First-principles data

According to r²SCAN+SOC + Boltzmann transport with a constant mean free path, Pd5GaAs (space group #123) (r2SCAN-relaxed structure) (remark: not checked against measurements) has a Δρ⊥/ρ0 (orbital, averaged over three axes, Bλ = 100 T·nm) of 1.4 %, a Δρ⊥/ρ0 (orbital, averaged over three axes, Bλ = 1000 T·nm) of 44 %, a longitudinal orbital MR (three-axis average, field × mean free path = 100 T nm) of 0.30 % and a longitudinal orbital MR (three-axis average, field × mean free path = 1000 T nm) of 8.8 %.

According to HSE06 + Boltzmann transport with a constant mean free path, B2 TiBe (r2SCAN-relaxed structure) (remark: not checked against measurements; it may really have a gap in this method) has a Δρ⊥/ρ0 (orbital, averaged over three axes, Bλ = 100 T·nm) of 1.8 %, a Δρ⊥/ρ0 (orbital, averaged over three axes, Bλ = 1000 T·nm) of 90 %, a longitudinal orbital MR (three-axis average, field × mean free path = 100 T nm) of 1.1 % and a longitudinal orbital MR (three-axis average, field × mean free path = 1000 T nm) of 25 %.

According to r²SCAN + Boltzmann transport with a constant mean free path, YSn2 (space group #63) (r²SCAN geometry, c < a < b setting) (remark: not checked against measurements) has a Δρ⊥/ρ0 (orbital, averaged over three axes, Bλ = 100 T·nm) of 1.9 %, a Δρ⊥/ρ0 (orbital, averaged over three axes, Bλ = 1000 T·nm) of 44 %, a longitudinal orbital MR (three-axis average, field × mean free path = 100 T nm) of 1.1 % and a longitudinal orbital MR (three-axis average, field × mean free path = 1000 T nm) of 22 %.

According to LAK + Boltzmann transport with a constant mean free path, Ti3SiC2 (space group P63/mmc) (r2SCAN structure) (remark: not checked against measurements) has a Δρ⊥/ρ0 (orbital, averaged over three axes, Bλ = 100 T·nm) of 0.99 %, a Δρ⊥/ρ0 (orbital, averaged over three axes, Bλ = 1000 T·nm) of 20 %, a longitudinal orbital MR (three-axis average, field × mean free path = 100 T nm) of 0.33 % and a longitudinal orbital MR (three-axis average, field × mean free path = 1000 T nm) of 5.2 %.

At the r²SCAN+SOC + Boltzmann transport with a constant mean free path level, Hf3Ni4Ge4 (space group #71) (structure optimized with r2SCAN, axes chosen so that c > b > a) (remark: not checked against measurements) shows a Δρ⊥/ρ0 (orbital, averaged over three axes, Bλ = 100 T·nm) of 2.0 %, a Δρ⊥/ρ0 (orbital, averaged over three axes, Bλ = 1000 T·nm) of 65 %, a longitudinal orbital MR (three-axis average, field × mean free path = 100 T nm) of 0.55 % and a longitudinal orbital MR (three-axis average, field × mean free path = 1000 T nm) of 11 %.

At the r²SCAN+SOC + Boltzmann transport with a constant mean free path level, La4As3 (space group #220) (r2SCAN-relaxed structure) (remark: not checked against measurements; without dispersion, so weakly bound layers or chains may lie too far apart) shows a Δρ⊥/ρ0 (orbital, averaged over three axes, Bλ = 100 T·nm) of 2.3 %, a Δρ⊥/ρ0 (orbital, averaged over three axes, Bλ = 1000 T·nm) of 68 %, a longitudinal orbital MR (three-axis average, field × mean free path = 100 T nm) of 1.2 % and a longitudinal orbital MR (three-axis average, field × mean free path = 1000 T nm) of 14 %.

At the r²SCAN+SOC + Boltzmann transport with a constant mean free path level, Pb2P3O10 (space group #8) (r²SCAN geometry, c < a < b setting) (remark: not checked against measurements) shows a Δρ⊥/ρ0 (orbital, averaged over three axes, Bλ = 100 T·nm) of 1.2 %, a Δρ⊥/ρ0 (orbital, averaged over three axes, Bλ = 1000 T·nm) of 34 %, a longitudinal orbital MR (three-axis average, field × mean free path = 100 T nm) of 0.44 % and a longitudinal orbital MR (three-axis average, field × mean free path = 1000 T nm) of 14 %.

According to r²SCAN + Boltzmann transport with a constant mean free path, LuNiGa2 (space group Cmcm) (r2SCAN structure, axes a < c < b) (remark: not checked against measurements) has a Δρ⊥/ρ0 (orbital, averaged over three axes, Bλ = 100 T·nm) of 1.4 %, a Δρ⊥/ρ0 (orbital, averaged over three axes, Bλ = 1000 T·nm) of 27 %, a longitudinal orbital MR (three-axis average, field × mean free path = 100 T nm) of 0.35 % and a longitudinal orbital MR (three-axis average, field × mean free path = 1000 T nm) of 8.5 %.

According to PBEsol + Boltzmann transport with a constant mean free path, SrAu2Sn2 (space group #129) (r2SCAN-relaxed structure) (remark: not checked against measurements) has a Δρ⊥/ρ0 (orbital, averaged over three axes, Bλ = 100 T·nm) of 3.3 %, a Δρ⊥/ρ0 (orbital, averaged over three axes, Bλ = 1000 T·nm) of 69 %, a longitudinal orbital MR (three-axis average, field × mean free path = 100 T nm) of 1.4 % and a longitudinal orbital MR (three-axis average, field × mean free path = 1000 T nm) of 19 %.

At the HSE06 + Boltzmann transport with a constant mean free path level, SrIr2B2 (space group #70) (structure optimized with r2SCAN, axes chosen so that c > b > a) (remark: not checked against measurements) shows a Δρ⊥/ρ0 (orbital, averaged over three axes, Bλ = 100 T·nm) of 1.7 %, a Δρ⊥/ρ0 (orbital, averaged over three axes, Bλ = 1000 T·nm) of 65 %, a longitudinal orbital MR (three-axis average, field × mean free path = 100 T nm) of 0.66 % and a longitudinal orbital MR (three-axis average, field × mean free path = 1000 T nm) of 12 %.

According to LAK + Boltzmann transport with a constant mean free path, BaPtGe3 (space group #107) (r2SCAN-relaxed structure) (remark: not checked against measurements) has a Δρ⊥/ρ0 (orbital, averaged over three axes, Bλ = 100 T·nm) of 1.4 %, a Δρ⊥/ρ0 (orbital, averaged over three axes, Bλ = 1000 T·nm) of 38 %, a longitudinal orbital MR (three-axis average, field × mean free path = 100 T nm) of 0.66 % and a longitudinal orbital MR (three-axis average, field × mean free path = 1000 T nm) of 13 %.

At the HSE06 + Boltzmann transport with a constant mean free path level, Al3Ni (space group #62) (r²SCAN geometry, c < a < b setting) (remark: not checked against measurements) shows a Δρ⊥/ρ0 (orbital, averaged over three axes, Bλ = 100 T·nm) of 2.6 %, a Δρ⊥/ρ0 (orbital, averaged over three axes, Bλ = 1000 T·nm) of 57 %, a longitudinal orbital MR (three-axis average, field × mean free path = 100 T nm) of 1.7 % and a longitudinal orbital MR (three-axis average, field × mean free path = 1000 T nm) of 26 %.

According to r²SCAN + Boltzmann transport with a constant mean free path, MgGa2 (space group #194) (r2SCAN-relaxed structure) (remark: not checked against measurements) has a Δρ⊥/ρ0 (orbital, averaged over three axes, Bλ = 100 T·nm) of 2.1 %, a Δρ⊥/ρ0 (orbital, averaged over three axes, Bλ = 1000 T·nm) of 59 %, a longitudinal orbital MR (three-axis average, field × mean free path = 100 T nm) of 0.64 % and a longitudinal orbital MR (three-axis average, field × mean free path = 1000 T nm) of 11 %.

According to LAK + Boltzmann transport with a constant mean free path, Hg2AsF6 (space group C2/m) (r2SCAN structure, axes a < c < b) (remark: not checked against measurements; without dispersion, so weakly bound layers or chains may lie too far apart) has a Δρ⊥/ρ0 (orbital, averaged over three axes, Bλ = 100 T·nm) of 0.22 %, a Δρ⊥/ρ0 (orbital, averaged over three axes, Bλ = 1000 T·nm) of 22 %, a longitudinal orbital MR (three-axis average, field × mean free path = 100 T nm) of 0.008 % and a longitudinal orbital MR (three-axis average, field × mean free path = 1000 T nm) of 0.50 %.

According to LAK + Boltzmann transport with a constant mean free path, Zr3Cu4Ge2 (space group #189) (r2SCAN-relaxed structure) (remark: not checked against measurements) has a Δρ⊥/ρ0 (orbital, averaged over three axes, Bλ = 100 T·nm) of 2.3 %, a Δρ⊥/ρ0 (orbital, averaged over three axes, Bλ = 1000 T·nm) of 73 %, a longitudinal orbital MR (three-axis average, field × mean free path = 100 T nm) of 0.81 % and a longitudinal orbital MR (three-axis average, field × mean free path = 1000 T nm) of 11 %.

According to r²SCAN + Boltzmann transport with a constant mean free path, Pd3Bi2S2 (space group #199) (r2SCAN-relaxed structure) (remark: not checked against measurements) has a Δρ⊥/ρ0 (orbital, averaged over three axes, Bλ = 100 T·nm) of 0.93 %, a Δρ⊥/ρ0 (orbital, averaged over three axes, Bλ = 1000 T·nm) of 41 %, a longitudinal orbital MR (three-axis average, field × mean free path = 100 T nm) of 0.52 % and a longitudinal orbital MR (three-axis average, field × mean free path = 1000 T nm) of 19 %.